{"formula": "FrCoTaO2F4", "sg": "C2, No. 5", "xc": "r2SCAN+U", "distance between the nearest tantalum and oxygen atoms [angstrom]": 1.80, "distance between the nearest tantalum and fluorine atoms [angstrom]": 1.98, "distance between the nearest cobalt and oxygen atoms [angstrom]": 2.00, "distance between the nearest cobalt and fluorine atoms [angstrom]": 2.01, "distance between the nearest francium and fluorine atoms [angstrom]": 3.13}
{"formula": "Sc4Pt2ZnGa", "sg": "R-3m, No. 166", "xc": "r2SCAN", "distance between the nearest scandium and platinum atoms [angstrom]": 2.84, "distance between the nearest scandium and zinc atoms [angstrom]": 2.86, "distance between the nearest scandium and gallium atoms [angstrom]": 2.87}
{"formula": "Fr2(NO2)(NO3)", "sg": "Ima2", "xc": "r2SCAN", "distance between the nearest nitrogen and oxygen atoms [angstrom]": 1.25, "distance between the nearest francium and oxygen atoms [angstrom]": 3.15}
{"formula": "SrZnGa", "sg": "Imm2", "xc": "r2SCAN", "distance between the nearest zinc and gallium atoms [angstrom]": 2.67, "distance between the nearest strontium and gallium atoms [angstrom]": 3.19, "distance between the nearest strontium and zinc atoms [angstrom]": 3.23}
{"formula": "YMg8Ag4", "sg": "I4/mmm", "xc": "r2SCAN", "Ag–Ag nearest-neighbor distance [angstrom]": 2.81, "distance between the nearest magnesium and silver atoms [angstrom]": 2.84, "distance between the nearest yttrium and magnesium atoms [angstrom]": 3.35}
{"formula": "Ti2Fe2IrPtGa2", "sg": "P-4m2", "xc": "r2SCAN", "distance between the nearest titanium and iron atoms [angstrom]": 2.59, "distance between the nearest titanium and iridium atoms [angstrom]": 2.59, "distance between the nearest iron and gallium atoms [angstrom]": 2.61, "distance between the nearest platinum and gallium atoms [angstrom]": 2.62}
{"formula": "NaHoCl4", "sg": "P2/c, No. 13", "xc": "r2SCAN+rVV10", "distance between the nearest holmium and chlorine atoms [angstrom]": 2.53, "distance between the nearest sodium and chlorine atoms [angstrom]": 2.72}
{"formula": "Ba3RhAg", "sg": "P21/m", "xc": "r2SCAN", "Rh–Rh nearest-neighbor distance [angstrom]": 2.54, "distance between the nearest barium and rhodium atoms [angstrom]": 3.03, "distance between the nearest barium and silver atoms [angstrom]": 3.47}
{"formula": "Ca2Sn3", "sg": "P4/mbm", "xc": "r2SCAN", "Sn–Sn nearest-neighbor distance [angstrom]": 2.87, "distance between the nearest calcium and tin atoms [angstrom]": 3.22}
{"formula": "Sr5Ca2Mg", "sg": "Pbam, No. 55", "xc": "r2SCAN", "distance between the nearest strontium and magnesium atoms [angstrom]": 3.69, "distance between the nearest strontium and calcium atoms [angstrom]": 3.94}
{"formula": "LiBr·H2O", "sg": "Pmma", "xc": "r2SCAN+rVV10", "distance between the nearest oxygen and hydrogen atoms [angstrom]": 0.98, "distance between the nearest lithium and oxygen atoms [angstrom]": 2.01, "distance between the nearest hydrogen and bromine atoms [angstrom]": 2.36}
{"formula": "HfNb4S8", "sg": "P63/mmc, No. 194", "xc": "r2SCAN", "distance between the nearest niobium and sulfur atoms [angstrom]": 2.45, "distance between the nearest hafnium and sulfur atoms [angstrom]": 2.53}
{"formula": "Nb4InB2P", "sg": "P-6m2", "xc": "r2SCAN", "distance between the nearest niobium and boron atoms [angstrom]": 2.24, "distance between the nearest niobium and phosphorus atoms [angstrom]": 2.55, "distance between the nearest niobium and indium atoms [angstrom]": 3.04}
{"formula": "Sc3SbS", "sg": "C2/c, No. 15", "xc": "r2SCAN", "distance between the nearest scandium and sulfur atoms [angstrom]": 2.51, "distance between the nearest scandium and antimony atoms [angstrom]": 2.90}
{"formula": "PdAg2F", "sg": "P4/mmm", "xc": "r2SCAN", "distance between the nearest silver and fluorine atoms [angstrom]": 2.58, "Pd–Pd nearest-neighbor distance [angstrom]": 2.83}
{"formula": "CaRu(PO4)2", "sg": "C2/m, No. 12", "xc": "r2SCAN", "distance between the nearest phosphorus and oxygen atoms [angstrom]": 1.50, "distance between the nearest ruthenium and oxygen atoms [angstrom]": 1.93, "distance between the nearest calcium and oxygen atoms [angstrom]": 2.34}
{"formula": "LaBiO2Br2", "sg": "P4mm, No. 99", "xc": "r2SCAN+rVV10", "distance between the nearest bismuth and oxygen atoms [angstrom]": 2.32, "distance between the nearest lanthanum and oxygen atoms [angstrom]": 2.40, "distance between the nearest lanthanum and bromine atoms [angstrom]": 3.19, "distance between the nearest bismuth and bromine atoms [angstrom]": 3.28}
{"formula": "Zr2V2Ru", "sg": "I4/mmm, No. 139", "xc": "r2SCAN", "V–V nearest-neighbor distance [angstrom]": 2.65, "distance between the nearest zirconium and ruthenium atoms [angstrom]": 2.82}
{"formula": "ordered Zr0.5Ti0.5AuGe2", "sg": "P4mm, No. 99", "xc": "r2SCAN", "Au–Au nearest-neighbor distance [angstrom]": 2.74, "distance between the nearest gold and germanium atoms [angstrom]": 2.74, "Ge–Ge nearest-neighbor distance [angstrom]": 2.74, "distance between the nearest titanium and germanium atoms [angstrom]": 2.79, "distance between the nearest zirconium and germanium atoms [angstrom]": 2.81}
{"formula": "NbPd9In2", "sg": "P4/mmm, No. 123", "xc": "r2SCAN", "distance between the nearest niobium and palladium atoms [angstrom]": 2.74, "Pd–Pd nearest-neighbor distance [angstrom]": 2.74, "distance between the nearest palladium and indium atoms [angstrom]": 2.80}
{"formula": "Mg2Rh3In3", "sg": "Immm, No. 71", "xc": "r2SCAN", "distance between the nearest magnesium and rhodium atoms [angstrom]": 2.68, "distance between the nearest rhodium and indium atoms [angstrom]": 2.77}
{"formula": "CoGaAlO4", "sg": "P4122, No. 91", "xc": "r2SCAN+U", "distance between the nearest aluminum and oxygen atoms [angstrom]": 1.79, "distance between the nearest gallium and oxygen atoms [angstrom]": 1.97, "distance between the nearest cobalt and oxygen atoms [angstrom]": 2.08}
{"formula": "YCuAl2", "sg": "R-3m", "xc": "r2SCAN", "distance between the nearest copper and aluminum atoms [angstrom]": 2.54, "distance between the nearest yttrium and aluminum atoms [angstrom]": 3.14, "distance between the nearest yttrium and copper atoms [angstrom]": 3.14}
{"formula": "Sr4RhCuZn2", "sg": "P-6m2, No. 187", "xc": "r2SCAN+rVV10", "distance between the nearest copper and zinc atoms [angstrom]": 2.50, "distance between the nearest rhodium and zinc atoms [angstrom]": 2.50, "distance between the nearest strontium and rhodium atoms [angstrom]": 3.20, "distance between the nearest strontium and copper atoms [angstrom]": 3.24}